DFT results

According to r2SCAN, MgNb2O6 (magnesium niobate) (No. 12) has an electron effective mass of 2.00 electron masses.

According to r2SCAN, U2Pd2Sn (No. 127) (remark: metallic, and in good metals electrons carry most of the heat) has a bulk over shear modulus of 2.96, a longitudinal sound speed of 3.44 km/s, a transverse sound speed of 1.66 km/s, a mean sound speed of 1.87 km/s, a Debye temperature of 196 K and a minimum lattice thermal conductivity of 0.47 W/(m K).

At the r2SCAN level, V3PdAg (I4mm) shows a mean Bader charge (V) of 0.37 e, a mean Bader charge (Pd) of -0.70 e and a mean Bader charge (Ag) of -0.40 e.

At the r2SCAN shifted to the HSE06 gap level, MgPuO4 (No. 14) shows a refractive index at 589 nm (at 12° from a) of 2.29, a refractive index at 589 nm (along b) of 2.42 and a refractive index at 589 nm (at 13° from c) of 2.62.

At the r2SCAN+U+rVV10 level, RbNaMnCl4 (No. 11) shows a quadrupole coupling size (Na) of 1.51 MHz, a highest NQR line (Na) of 0.760 MHz, a field gradient Vzz (Mn) of 2.15 ×10²¹ V/m², a field gradient's asymmetry (Mn) of 0.88, a quadrupole coupling size (Mn) of 17.1 MHz and a highest NQR line (Mn) of 4.62 MHz.

At the r2SCAN+rVV10 level, La2BiSb4 (P-4m2) shows a nearest neighbours (Bi–Sb) of 3.12 Å, a nearest neighbours (Sb–Sb) of 3.12 Å and a nearest neighbours (La–Sb) of 3.30 Å.

At the r2SCAN level, Hf3SiC2 (No. 194) shows a permittivity at 633 nm (ε1) of 0.70 and a permittivity at 633 nm (ε2) of 22.

According to r2SCAN, LaIr4Ge2 (No. 136) has a plasma frequency of 2.94 eV, a rms Fermi velocity of 3.64 ×10⁵ m/s, a resistivity times mean free path of 24.8 ×10⁻¹⁶ Ω m², a lowest plasma frequency of 2.66 eV, a highest plasma frequency of 3.41 eV and a resistivity times mean free path along best axis of 17.9 ×10⁻¹⁶ Ω m².